Simulation summary

We ran r2SCAN meta-GGA on the (001) surface of DyScSb (space group P4/nmm) and found that its adsorption energy of O by r2SCAN is -1.822 eV. We ran r2SCAN meta-GGA on the (11-21) facet of Y3Ni2In3 (space group #189) and found that its adsorption energy of O by r2SCAN is -2.363 eV.